{"formula": "BiNiSe(1 0 0) surface", "sg": "P213", "xc": "r2SCAN meta-GGA", "remark": "on (100), O next to Ni, H to Se", "r2SCAN H2O* dissociation barrier [eV]": 1.38, "ΔE‡_diss from H2O(g) (r²SCAN) [eV]": 1.05, "dissociative chemisorption energy of H2O with fragments on neighbouring sites at the r²SCAN level [eV]": 0.97, "H2O dissociation TS energy (r2SCAN) [eV]": 1.046}